First-principles data

orthorhombic SrCaPd2Zn (Imm2, No. 44) was studied in DFT-r2SCAN, where its resistivity times mean free path along worst axis equals 20.5 ×10⁻¹⁶ Ω m².

Within DFT-r2SCAN, monoclinic ScCoC (C2/m, No. 12) is found to have a resistivity times mean free path along worst axis of 36.8 ×10⁻¹⁶ Ω m².

Within DFT-r2SCAN, tetragonal CaPd4Si3 (P4/mmm, No. 123) is found to have a resistivity times mean free path along worst axis of 20.4 ×10⁻¹⁶ Ω m².

tetragonal RuIrO4 (I4_1md, No. 109) was studied in DFT-r2SCAN, where its resistivity times mean free path along worst axis equals 50.4 ×10⁻¹⁶ Ω m².